DFT results

With ωB97X-D3(BJ), we obtain for gaseous Ru(vtms)(CO)3 (name: tricarbonyl(vinyltrimethylsilane)ruthenium) a shortest centre–ligand Ru–C bond distance of 1.842 Å, a longest Ru(center)–C(ligand) distance of 2.161 Å, a smallest ∠(C–Ru–C) of 91 deg, a θ_max(C–Ru–C) of 107 deg, a smallest C-Ru-vtms angle of 90 degrees and a largest C-Ru-vtms angle of 132 degrees.